Simulation summary

Task: estimate the GGA-PBEsol result for layered hexagonal (held flat) GaN with Ti on 18.8% of the cation sites and compensating vacancies on 6.25% of the cation sites (stress-free, one quasi-random Ga36Ti9N48 cell) (remark: the same calculation in HSE06 missed its lab check).
Answer: computed band gap (counting any defect levels) 1.63 eV

Task: estimate the rev-vdW-DF2 result for breakdown of SiCl(CH3)2 already adsorbed on tungsten (110) into SiClCH3* and CH3* (remark: this method missed its lab check; further bonds break past the saddle).
Answer: activation barrier relative to the adsorbed reactant 0.53 eV

Task: estimate the HSE06 on r2SCAN geometries result for an O atom (bonded to 2 In and 1 Ga; 2.61 Å from the defect) at an O vacancy (charge +2; the missing O was bonded to 2 In and 2 Ga; nearest metals In at 2.2 Å, Ga at 2.4 Å, In at 2.5 Å, Ga at 2.6 Å and Ga at 3.4 Å) in amorphous indium-gallium oxide (3:1 In:Ga) (remark: such values missed their lab check; a learned potential made the glass; includes a lasting rearrangement of the glass).
Answer: ¹⁷O quadrupolar coupling constant C_Q 4.28 MHz

Task: estimate the HSE06-D3//r2SCAN+rVV10 result for SiMe3Cl adsorbed on amorphous Al2O3 with 7.2 F per nm² (molecular adsorbate, areal density 0.90 nm⁻²) (remark: not checked against measurements; one small patch, and a learned potential made the glass; the surface is metastable, as it has a lower form).
Answer: energy of adsorption, negative when adsorption is favorable -1.08 eV

Q: What does ωB97M-V//ωB97X-D3(BJ) give for the gas-phase dissociative ionization e⁻ + IrCp(cod) → Ir(cod)⁺ + Cp + 2 e⁻ (cod: 1,5-cyclooctadiene) (remark: not checked against measurements)?
A: The minimum energy thermochemically required for the reaction at 0 K is 10.90 eV.

Task: estimate the optB88-vdW//rev-vdW-DF2 result for the reaction Ru(EtCp)(dmpd)* → Ru(dmpd)* + (EtCp)* on Ru(0001) precovered with 5.0 H per nm² (1.59 nm² cell, dmpd: 2,4-dimethylpentadienyl) (remark: the same calculation in rev-vdW-DF2 missed its lab check on clean surfaces' barriers; the search may have missed a lower arrangement of the layer; any barrier to entering the layer is left out; DFT didn't follow the whole path; the saddle is mainly another motion than the bond's breaking).
Answer: transition-state energy relative to the gas-phase reactant -0.31 eV

Q: What does r2SCAN-D4//ωB97X-D3(BJ) give for the NH2⁻ + GaCl2 fragmentation channel in DEA to gaseous GaCl2(NH2) (remark: not checked against measurements)?
A: The minimum energy thermochemically required for the reaction at 0 K is 2.93 eV.

Task: estimate the r2SCAN-D4/SMD//B3LYP-D4 result for the aqueous reaction HF + SiF2(OH)(OSiH3) → SiH3(OH) + SiF3(OH) (undissociated molecules at 1 mol/L in pure water, no explicit solvent) (remark: checked against only a few measurements; the continuum hydrates HF too weakly).
Answer: ΔrG(25 °C) -22.7 kJ mol⁻¹

Q: What does LDA on r2SCAN+rVV10 geometries give for a short-circuited metal-insulator-metal stack of Mo(110), tetragonal P42/nmc Hf0.5Zr0.5O2(100) and Mo(110) (8 cation planes thick, ordered alloy, clamped to the polar phase's lattice, pseudocubic indices, fourfold axis in the plane along the polar phase's long axis, bcc Mo strained to fit the film, abrupt single-domain model) (remark: the same calculation in HSE06 missed its lab check)?
A: The interfacial EC − EF (top and bottom average) is 0.88 eV and the hole injection barrier averaged over the top and bottom electrodes is 3.28 eV.

Q: What does ωB97X-D3(BJ) give for the transition state for the gas-phase abstraction reaction HfF4 + SiH3 → HfF3 + SiH3F (on the doublet surface)?
A: The imaginary frequency magnitude is 153 cm-1, the Hf–Si distance for the extra bond between the two reactants is 2.84 angstrom, the MBO of the extra Hf–Si bond between the two reactants is 0.55, the Hirshfeld charge of the first reactant fragment is -0.10 e and the summed atomic spin populations Σρ_spin of the reactant 1 fragment is 0.54.

Q: What does r2SCAN-D4//ωB97X-D3(BJ) give for the gas-phase addition reaction of RuOF4 with CH3OH giving Ru(CH3O)(OH)F4 (remark: not checked against measurements; spin-contaminated)?
A: The ΔH‡ (298 K, triplet path, vs. separated reactants) is 48.3 kJ mol⁻¹.

Q: What does r²SCAN give for wurtzite-structure GaN containing 8.33 at.% magnesium and 8.33 at.% titanium relative to total cations ((0001) thin film under +2% biaxial strain, one quasirandom Ga40Mg4Ti4N48 supercell) (remark: not checked against measurements)?
A: The lattice parameter a is 3.275 angstrom and the cell parameter c is 5.122 angstrom.

Task: estimate the CCSD(T) with measured sublimation enthalpies and rev-vdW-DF2's formation energy of the solid result for the reaction Nb(N(CH3)2)5(g) + 2/3 Si3H8(g) → NbSi2(s) + 5 CH3NCH2(g) + 31/6 H2(g).
Answer: reaction enthalpy ΔH at T = 298 K 3.08 eV

Q: What does HISS give for oxygen vacancy near the a-Al2O3/a-InGaZnO4 interface (a-InGaZnO4 side, 1.5 Å from interface 1, local coordination 1 Ga + 2 In, Fermi level at the valence band maximum of a-InGaZnO4, O2 molecule reference) (remark: one site in one model; the carrier is trapped on other atoms nearby; not checked against measurements)?
A: The defect formation energy E_f for q = +1 is 0.89 eV and the defect formation energy E_f for q = 0 is 4.07 eV.

Q: What does r2SCAN+rVV10 give for the band of the Ge-H stretch of GeH bonded to three Ge (2 modes per cell) at the reacting site after the step SiH4(g) → SiH3* + H* (at two bonded surface atoms (bare Ge and bare Ge)) on Ge(110) covered with hydrogen except at the reacting site (1.4 nm² surface cell) (remark: not checked against measurements; this method's intensities are noisy on Si and Ge, and weak ones by twofold or more; the product may have lower forms)?
A: The per-cell infrared absorption intensity for light polarized normal to the surface is 31 km/mol.

Task: estimate the r²SCAN result for Ru_Zr in monoclinic zirconium dioxide (#14) (spin state with total moment 2 μB for defect charge 0 and 1 μB for defect charge -1) (remark: this method missed its lab check).
Answer: ε(0/-) − Ev 2.25 eV and Ec − ε(0/-) 1.90 eV

Task: estimate the r2SCAN+rVV10 result for an m-HfO2 (100) slab in vacuum (P21/c, 12 cation layers) (nothing adsorbed on either face) (remark: not checked against measurements; the k-mesh can miss a band edge).
Answer: average ionization potential of the two surfaces 7.56 eV, EA (average of both surfaces) 3.36 eV and computed band gap (counting any surface states) 4.20 eV

Task: estimate the ωB97M-V//ωB97X-D3(BJ) result for gaseous MoOCl⁺ (cation of: chlorooxomolybdenum).
Answer: ground-state multiplicity 3

Q: What does HISS give for N_O in amorphous In-Ga-Zn-O (In:Ga:Zn = 4:2:3) (replacing O that had bonds to Ga (1.82 Å), Zn (1.97 and 2.02 Å) and In (2.26 Å), n-type limit (EF at CBM), ½N2 and ½O2 reservoirs) (remark: a learned potential made the glass; not checked against measurements, and a related check on crystals missed; one site in one model)?
A: The E^f (q = +1) is 6.58 eV and the E^f (q = -1) is 3.91 eV.

Q: What does HSE06 on r2SCAN+rVV10 geometries give for a free-standing wurtzite (P6_3mc) AlN(10-10) slab with 6 cation layers (ε∥ = -2% (biaxial), no surface passivation) (remark: not checked against measurements)?
A: The specific surface energy (mean of both faces, relative to the equally strained crystal) is 2.54 J m-2, the energy relative to the bulk wurtzite (P63mc) phase without strain is 413.9 meV per cation, the energy of the equally strained crystal that it was cut from relative to the bulk wurtzite (P63mc) phase without strain is 23.4 meV per cation and the absolute electrostatic potential energy difference between the vacuum regions on either side of the slab is 0.00 eV.

Q: What does HSE06-D3(BJ)//r2SCAN+rVV10 give for the reaction N-SiH2I* + H → N-SiH2* + HI (ligand's removal by a hydrogen atom; following N-H* + SiH2I2 → N-SiH2I* + HI; the grafted Si is bonded to one NH of the surface) on β-phase Si3N4(0001) at coverages of 6.0 NH2 nm⁻² and 6.0 NH nm⁻² (cell area 1.50 nm²) (remark: not checked against measurements; the saddle may be that of another motion)?
A: The E(TS) − E(adsorbed reactants) is 0.15 eV, the energy of the transition state with respect to the infinitely separated reactants is 0.09 eV, the E(TS) − E(adsorbed products) is 0.04 eV and the overall energy barrier including desorption (largest rise from any state to a subsequent one) is 0.47 eV.

Q: What does r2SCAN+rVV10 give for a free-standing (10-10) film of 6 cation layers cut from wurtzite (P63mc) GaN (2×1 cell, with 5 H2O taken up on each face per 33 Å² cell) (remark: not checked against measurements)?
A: The energy relative to bulk wurtzite (P63mc) and isolated H2O at 0 K is -269.5 meV per cation.

Task: estimate the r²SCAN result for a Ga atom (bonded to 4 O; 2.71 Å from the defect) at an O vacancy (charge +2; the missing O was bonded to 2 In and 1 Ga; nearest metals Ga at 2.5 Å, In at 2.5 Å, In at 2.6 Å, Ga at 2.7 Å and In at 3.4 Å) in amorphous indium-gallium oxide (1:1 In:Ga) (remark: such values missed their lab check; a learned potential made the glass; the sign means little, as η is near 1).
Answer: C_Q(⁷¹Ga) 14.1 MHz and quadrupolar asymmetry parameter ηQ 0.99

Q: What does PBEsol on rescaled r2SCAN geometries give for a freestanding 1.2-nm-diameter nanowire oriented along the [110] direction of ruthenium aluminide (#221) (modeled as a periodic Al18Ru18 cell of 36 atoms) (remark: functionals differ widely on its moments)?
A: The max. site magnetic moment is 0.46 μ_B, the minimum local magnetic moment (negative if antiparallel to the largest) is -0.42 μ_B and the summed site magnetic moments Σm_i per 36-atom cell is 0.96 μ_B.

Task: estimate the r2SCAN+rVV10 on rescaled rev-vdW-DF2 geometries result for C in place of one Rh atom in the top plane of the stepped Rh(211) surface (C relaxes off the site) (remark: the same calculation in rev-vdW-DF2 missed its lab check on pure metals; the slab may have a lower magnetic state).
Answer: energy cost of replacing one rhodium atom by carbon, relative to gaseous CH4 less 2 H2 and to solid rhodium 1.48 eV and E_segr from a like site at 4.5 Å depth to this site (negative if exothermic) -2.20 eV

Q: What does CCSD(T)-corrected RPA+rSE//r2SCAN+rVV10 give for AlCl3 adsorbate on Cl-modified α-cristobalite SiO2(101) (Cl: 4.9 nm⁻²) (molecular adsorbate, areal density 0.61 nm⁻²) (remark: not checked against measurements; counts from the monomer, though the vapour can be largely dimers)?
A: The energy of adsorption, negative when adsorption is favorable is -0.58 eV.

Task: estimate the HSE06 ΔSCF on r2SCAN geometries result for a nearest-neighbor As_Si–Pt_Si pair in silicon-I (charge +1, atom: Si with 3 Si at 2.34 to 2.36 Å and 1 As at 2.40 Å, 2.4 Å from the defect) (remark: such values missed their lab check; one k-point can split like atoms by about 0.3 eV; the frozen core may make Si's shifts 10 to 20% too large).
Answer: EB(Si 2p) − EB(Si 2p, perfect crystal) 0.64 eV

Q: What does HSE06 on r2SCAN geometries give for a Zn atom (bonded to 3 O; to 4 O without the defect; 1.90 Å from the defect) at an O vacancy holding one H (charge -1; as H on metal; the missing O was bonded to 1 Ga and 2 Zn; nearest metals In at 1.6 Å, In at 1.8 Å, Zn at 1.9 Å, Zn at 3.5 Å and In at 3.6 Å) in amorphous 5:1:3 indium-gallium-zinc oxide (remark: such values missed their lab check; a learned potential made the glass; it may ionize in a larger cell; metals trap two of the electrons, and in HSE06 such forms are almost never as stable as charge +1)?
A: The ⁶⁷Zn quadrupolar coupling constant C_Q is 43.0 MHz.

Q: What does rev-vdW-DF2//r2SCAN+rVV10 give for a full inhibitor layer of butanethiol (bound by BuSH → C4H9S* + H*) on bare C54-TiSi2(001) (1.57 nm² cell, 5.1 molecules per nm²) (remark: r2SCAN+rVV10 missed its lab check on layers' densities and losses; the slab has a lower form)?
A: The mean ΔEr per molecule is -1.82 eV and the re-adsorption reaction energy of the least strongly bound molecule is -1.34 eV.

Task: estimate the HSE06 on r2SCAN geometries result for an O atom (neighbours Ga at 1.85 Å (which has 4 O), Ga at 1.93 Å (4 O), Zn at 1.97 Å (4 O); 3.58 Å from the defect) at an O vacancy holding one H (charge -1; as H on metal; the missing O was bonded to 2 In and 1 Ga; nearest metals Ga at 1.8 Å, In at 1.8 Å, In at 2.0 Å, Ga at 3.2 Å and Ga at 3.2 Å) in amorphous 1:3:2 indium-gallium-zinc oxide (remark: such values missed their lab check; a learned potential made the glass; it may ionize in a larger cell; metals trap two of the electrons, and in HSE06 such forms are almost never as stable as charge +1).
Answer: ¹⁷O quadrupolar coupling constant C_Q 5.00 MHz and quadrupolar asymmetry parameter ηQ 0.47

Q: What does BEEF-vdW on rev-vdW-DF2 geometries give for an ordered monolayer of the amine C4H11N (R-NH2 → RNH2*, R = butyl) on clean Co(0001) (3.81 × 10¹⁴ molecules/cm², 1 per cell) (remark: not checked against measurements; uncertain by about 0.2 μB)?
A: The m_spin(coated FM slab) − m_spin(uncoated FM slab) is -0.2 μB per molecule.

Task: estimate the HSE06//r2SCAN+rVV10 result for the removal of one surface atom as PCl3(g) on initially clean InP(110) after adsorption of 4.1 Cl atoms per nm² (1.47 nm² supercell) (remark: not checked against measurements; a rebuilt layer, which a real surface needn't reach; an upper bound).
Answer: E_removal (easiest site found, any ligands from the surface) 4.11 eV